Compound; Symmetry; Method; V/N [Å³ per atom]
Sc10Ga3Bi3; P-62m; DFT (r2SCAN); 22.6
ZnMn2O6; P-31m, #162; r²SCAN+U; 9.8
Y3Pt; Pnma, #62; DFT (r2SCAN); 28.0
La2Mg3Ge6; Cmcm, #63; DFT (r2SCAN); 22.3
CaSc4O6; Cmcm; DFT (r2SCAN); 11.6
Ba2NiIn; Cm, #8; r²SCAN+rVV10; 38.9
Ba3Pt2Sn4; C2/m; DFT (r2SCAN); 30.9
La4SbTeSe2; Imma, #74; r²SCAN+rVV10; 31.1
Sr7YbIr2O12; R32, #155; DFT (r2SCAN); 14.5
Sc5Ni; C2/m, #12; DFT (r2SCAN); 21.8
BaSiAs2; C2/c, #15; r²SCAN+rVV10; 27.0
ZrRuAl3; Pm-3m, #221; DFT (r2SCAN); 16.3